DFT results

According to LDA, TiW2NiSi4 (Pm) has an electronic density of states near the Fermi level (within about 0.2 eV) of 0.648 states/eV per atom.
At the r2SCAN level, RuAl3 (P63/mmc) (-2% biaxial strain in the (11-20) plane) shows an electronic density of states near the Fermi level (within about 0.2 eV) of 0.259 states/eV per atom and a mean in-plane normal stress in the tension-positive convention of -6.645 GPa.
According to SCAN, B20 PtAl (P213) has an electronic density of states near the Fermi level (within about 0.2 eV) of 0.185 states/eV per atom.
At the PBEsol level, tetragonal PtRh$_{2}$Zr$_{3}$ (P4/mmm) (remark: doubtful) shows an electronic density of states near the Fermi level (within about 0.2 eV) of 1.046 states/eV per atom.
According to MS-PBEl, tetragonal AlPt$_{2}$Cd (P4/mmm) has an electronic density of states near the Fermi level (within about 0.2 eV) of 0.263 states/eV per atom and a ⟨v$_{F}$⟩ of 8.808 10⁵ m/s.
According to revTPSS, orthorhombic palladium disulfide (Pnnm) (+1.2% equibiaxial strain in (100)) has an electronic density of states near the Fermi level (within about 0.2 eV) of 0.559 states/eV per atom.
According to r2SCAN, monoclinic Nb$_{2}$As$_{2}$P (Cm) (in the Mo$_{2}$As$_{2}$P lattice) has an electronic density of states near the Fermi level (within about 0.2 eV) of 0.601 states/eV per atom.
According to HSE06, hexagonal FeZrSb (P6$_{3}$mc) has an electronic density of states near the Fermi level (within about 0.2 eV) of 0.305 states/eV per atom, an electron spin polarization in an energy window around E$_{F}$ of -21.78 % and a maximum spin magnetic moment on a single atom of 2.475 Bohr magnetons.
At the PBEsol level, hexagonal dicobalt boride (P6$_{3}$/mmc) (in the Pt$_{2}$B lattice) shows an electronic density of states near the Fermi level (within about 0.2 eV) of 1.084 states/eV per atom, an electron spin polarization in an energy window around E$_{F}$ of -64.34 %, an elastic stiffness c11 of 42.80 GPa, an elastic stiffness c12 of -19.70 GPa, an elastic stiffness c13 of -72.79 GPa and an elastic stiffness c33 of -114.8 GPa.
According to PBEsol, orthorhombic Zn$_{2}$MgSeTe$_{2}$ (Immm) has an electronic density of states near the Fermi level (within about 0.2 eV) of 0.285 states/eV per atom.
At the r2SCAN level, WFe2Pt (I-4m2) shows an electronic density of states near the Fermi level (within about 0.2 eV) of 0.595 states/eV per atom, a ⟨v$_{F}$⟩ of 3.303 10⁵ m/s, an electron spin polarization in an energy window around E$_{F}$ of -22.76 % and a maximum spin magnetic moment on a single atom of 2.612 Bohr magnetons.
At the r2SCAN level, trigonal NiCo$_{2}$TiSi$_{5}$ (P3m1) (+1.6% [11$\bar{2}$0] uniaxial strain) shows an electronic density of states near the Fermi level (within about 0.2 eV) of 0.370 states/eV per atom, a strain energy of 2.235 meV per atom and a uniaxial stress (tension positive) of 3.459 GPa.
According to rev-vdW-DF2, CoPtPd2 (I-4m2) has an electronic density of states near the Fermi level (within about 0.2 eV) of 1.231 states/eV per atom, a ⟨v$_{F}$⟩ of 2.890 10⁵ m/s, an electron spin polarization in an energy window around E$_{F}$ of -46.40 % and a maximum spin magnetic moment on a single atom of 2.007 Bohr magnetons.
At the WC level, Ni3AuSe (Pm-3m) shows an electronic density of states near the Fermi level (within about 0.2 eV) of 0.548 states/eV per atom, an elastic stiffness c11 of 309.5 GPa, an elastic stiffness c12 of 38.83 GPa and an elastic stiffness c44 of -13.05 GPa.
At the PBEsol level, WNi5Al4 (P4/mmm) (+3% biaxial strain in the (001) plane, other dimensions held) shows an electronic density of states near the Fermi level (within about 0.2 eV) of 0.622 states/eV per atom, a strain energy of 26.60 meV per atom and a mean in-plane normal stress in the tension-positive convention of 11.04 GPa.
At the PBEsol level, hexagonal CrHfZrC (P$\bar{6}$m2) (in the ZrWCrC lattice) shows an electronic density of states near the Fermi level (within about 0.2 eV) of 1.046 states/eV per atom and a maximum spin magnetic moment on a single atom of 0.000 Bohr magnetons.
According to rSCAN, rhombohedral CrPbF$_{6}$ (R$\bar{3}$m) has an electronic density of states near the Fermi level (within about 0.2 eV) of 0.651 states/eV per atom, an electron spin polarization in an energy window around E$_{F}$ of 100 % and a maximum spin magnetic moment on a single atom of 2.036 Bohr magnetons.
At the r2SCAN level, cubic Ni$_{2}$Y (Fd$\bar{3}$m) shows an electronic density of states near the Fermi level (within about 0.2 eV) of 0.470 states/eV per atom.
According to r2SCAN, monoclinic IrLa$_{4}$SeS$_{2}$ (P2/m) (+2.4% [001] uniaxial strain, lateral dimensions fixed) has an electronic density of states near the Fermi level (within about 0.2 eV) of 0.667 states/eV per atom, a strain energy of 4.663 meV per atom and a uniaxial stress (tension positive) of 2.383 GPa.
At the r2SCAN level, tetragonal PbFeCa$_{2}$O$_{6}$ (I4/m) (remark: not the ground state) shows an electronic density of states near the Fermi level (within about 0.2 eV) of 0.034 states/eV per atom, an electron spin polarization in an energy window around E$_{F}$ of 11.75 % and a maximum spin magnetic moment on a single atom of 3.315 Bohr magnetons.
At the LDA (VWN) level, cubic CdMg$_{2}$H$_{6}$ (Fm$\bar{3}$m) (in the Mg$_{2}$FeH$_{6}$ lattice) shows an electronic density of states near the Fermi level (within about 0.2 eV) of 0.127 states/eV per atom.
According to r2SCAN+SOC, cubic Co$_{2}$ZrMg (Fm$\bar{3}$m) has an electronic density of states near the Fermi level (within about 0.2 eV) of 0.294 states/eV per atom.
At the LDA level, orthorhombic NiTa$_{2}$TiSi$_{4}$ (Pmm2) shows an electronic density of states near the Fermi level (within about 0.2 eV) of 0.661 states/eV per atom.
According to r2SCAN, orthorhombic SnAlZn$_{2}$Co$_{2}$ (Amm2) has an electronic density of states near the Fermi level (within about 0.2 eV) of 0.470 states/eV per atom.
According to LDA, tetragonal NiIr$_{8}$ (I4/mmm) (+1% equibiaxial strain in (110)) has an electronic density of states near the Fermi level (within about 0.2 eV) of 1.138 states/eV per atom.
According to r2SCAN+rVV10, Hf3Zr3FeSb2 (P-62m) has an electronic density of states near the Fermi level (within about 0.2 eV) of 0.932 states/eV per atom.
At the optB86b-vdW level, CdO (Fm-3m) (-0.8% biaxial strain in the (001) plane) shows an electronic density of states near the Fermi level (within about 0.2 eV) of 0.209 states/eV per atom, a ⟨v$_{F}$⟩ of 2.187 10⁵ m/s, a strain energy of 1.312 meV per atom and a mean in-plane normal stress in the tension-positive convention of -1.735 GPa.
At the PBEsol level, CdAsP (C2) (at 0.5 GPa) shows an electronic density of states near the Fermi level (within about 0.2 eV) of 0.310 states/eV per atom.
At the BLYP level, NiAu6In2 (C2/m) shows an electronic density of states near the Fermi level (within about 0.2 eV) of 0.359 states/eV per atom.
At the rev-vdW-DF2 level, ReZr2S2Se4 (P3m1) shows an electronic density of states near the Fermi level (within about 0.2 eV) of 0.369 states/eV per atom.
At the LDA (VWN) level, cubic AlPt$_{2}$Lu (Fm$\bar{3}$m) (in the ScPt$_{2}$Al lattice) shows an electronic density of states near the Fermi level (within about 0.2 eV) of 0.410 states/eV per atom and a ⟨v$_{F}$⟩ of 8.233 10⁵ m/s.
According to r2SCAN, orthorhombic In$_{2}$NiCu$_{3}$Au$_{2}$ (Amm2) has an electronic density of states near the Fermi level (within about 0.2 eV) of 0.355 states/eV per atom.